tetragonal HfSiS(001) deposited on CdSb-type ZnAs(100) by r2SCAN+rVV10 => minimum atom–atom distance between film and substrate 2.86 angstrom, interface dipole potential step ΔV 0.12 eV